First-principles data

compound, method, total-energy difference E − E_P3221 [meV atom⁻¹]
α-cristobalite silicon(IV) oxide, r²SCAN, 6.28